compound & space group & functional & formation energy [eV/atom] \\
\hline
WZnO$_{3}$F$_{2}$ & Cmcm & DFT-r2SCAN & -2.42 \\
C$_{36}$H$_{30}$N$_{4}$ & P$\bar{1}$ & r2SCAN+rVV10 & 0.03 \\
Au$_{8}$Ag$_{4}$Sb & Pmm2 & DFT-r2SCAN & 0.01 \\
Pt$_{12}$ZrSc$_{3}$ & P4/mmm & DFT-r2SCAN & -1.13 \\
HgTl$_{3}$Li$_{3}$Br$_{8}$ & R$\bar{3}$m & r2SCAN+rVV10 & -1.14 \\
Ti$_{2}$S$_{3}$ & Cc & DFT-r2SCAN & -1.64 \\
RhPdCuIn & F-43m & DFT-r2SCAN & -0.35 \\
Pt$_{3}$FePa$_{2}$Si$_{4}$ & P$\bar{4}$m2 & DFT-r2SCAN & -0.92 \\
CrKRb$_{2}$OF$_{5}$ & Fmm2 & r2SCAN+U & -2.84 \\
Rh2Pt9Au & P4/mmm & DFT-r2SCAN & 0.01 \\
CeNaCsBr$_{6}$ & P$\bar{3}$1c & r2SCAN+rVV10 & -1.83 \\
PtIrRuNi & P4mm & DFT-r2SCAN & -0.04 \\